Simulation summary

formula & symmetry & theory & V/N [Å^3/atom] \\
\hline
Ga$_2$PbTe & I-42d, tetragonal & r2SCAN+rVV10 & 31 \\